crystal & space group & method & result \\
\hline
Nb2S9 & P-1 & r2SCAN+rVV10 & elastic stiffness constant C$_{24}$ 10.3 GPa; elastic stiffness constant C$_{25}$ 7.1 GPa; elastic stiffness constant C$_{26}$ 9.2 GPa; elastic stiffness constant C$_{34}$ 13.9 GPa; elastic stiffness constant C$_{35}$ 12.5 GPa; elastic stiffness constant C$_{36}$ 5.0 GPa \\
Nb$_{8}$Ru & I4/mmm & DFT-r2SCAN & elastic stiffness constant C$_{11}$ 294 GPa; elastic stiffness constant C$_{12}$ 133 GPa; elastic stiffness constant C$_{13}$ 149 GPa; elastic stiffness constant C$_{33}$ 282 GPa; elastic stiffness constant C$_{44}$ 36.5 GPa; elastic stiffness constant C$_{66}$ 35.5 GPa \\
Na$_{2}$AuP & Cmcm & DFT-r2SCAN & elastic stiffness constant C$_{11}$ 75.9 GPa; elastic stiffness constant C$_{12}$ 14.3 GPa; elastic stiffness constant C$_{13}$ 5.8 GPa; elastic stiffness constant C$_{22}$ 80.6 GPa; elastic stiffness constant C$_{23}$ 40.1 GPa; elastic stiffness constant C$_{33}$ 57.3 GPa \\
Mg$_{2}$IrPt & Fm-3m & DFT-r2SCAN & elastic stiffness constant C$_{11}$ 216 GPa; elastic stiffness constant C$_{12}$ 117 GPa; elastic stiffness constant C$_{44}$ 103 GPa \\